{"compound": "gold bismuth sulfide (AuBiS₂)", "space_group": "P3m1", "method": "PBE", "formation energy from the elements [eV per atom]": 0.05}
{"compound": "lithium hydroxide", "space_group": "R3m", "method": "PBE+D3(BJ)", "formation energy from the elements [eV per atom]": -1.56, "lab value": "LiOH (tetragonal, P4/nmm): formation enthalpy = -487.2 kJ/mol (298 K)"}
{"compound": "hafnium niobium titanium carbide (HfNb₂TiC₄)", "space_group": "C2/m", "method": "PBE", "remark": "doubtful: it includes the strain energy of another functional's geometry", "formation energy from the elements [eV per atom]": -0.79}
{"compound": "calcium lead zirconium oxide (CaPbZr₂O₆)", "space_group": "Pmm2", "method": "PBE", "remark": "doubtful: it includes the strain energy of another functional's geometry", "formation energy from the elements [eV per atom]": -2.83}
{"compound": "potassium zinc mercury chloride (K₄ZnHgCl₈)", "space_group": "Pm", "method": "r2SCAN", "formation energy from the elements [eV per atom]": -1.74}
{"compound": "calcium tantalum oxide (CaTaO₃)", "space_group": "I4/mcm", "method": "SevenNet-l3i5 (machine-learned potential)", "formation energy from the elements [eV per atom]": -2.82}
{"compound": "K₆O₂BrI", "space_group": "P4/mmm", "method": "PBEsol", "remark": "doubtful: it includes the strain energy of another functional's geometry", "formation energy from the elements [eV per atom]": -1.36}
{"compound": "LiNiIn₄ intermetallic", "space_group": "I4/mcm", "method": "PBE", "formation energy from the elements [eV per atom]": -0.16}
{"compound": "Nb₂Sn₂S₅Se₃", "space_group": "Cm", "method": "revTPSS", "remark": "doubtful: it includes the strain energy of another functional's geometry", "formation energy from the elements [eV per atom]": -0.63}
{"compound": "niobium tin selenide (NbSnSe₄)", "system": "2D form", "method": "PET-MAD-S 1.6 (machine-learned potential)", "formation energy from the elements [eV per atom]": -0.63}
{"compound": "Cu₂Ga₃Al₃ intermetallic", "space_group": "P4̄m2", "method": "PET-MAD-S 1.6 (machine-learned potential)", "formation energy from the elements [eV per atom]": 0.02}
{"compound": "LiMgBi intermetallic", "space_group": "P4/nmm", "method": "PBE+D3(BJ)", "formation energy from the elements [eV per atom]": -0.41}
{"compound": "Zn2SeS", "space_group": "P63mc", "method": "MS2", "formation energy from the elements [eV per atom]": -0.71}
{"compound": "FePt₉ intermetallic", "space_group": "P6̄m2", "method": "PET-OMat-S (machine-learned potential)", "formation energy from the elements [eV per atom]": -0.02}
{"compound": "Hf₂Ta intermetallic", "space_group": "P3m1", "method": "PET-MAD-S 1.6 (machine-learned potential)", "formation energy from the elements [eV per atom]": 0.12}
{"compound": "monoclinic barium bismuthate", "space_group": "C2/m", "method": "PBE", "formation energy from the elements [eV per atom]": -1.84}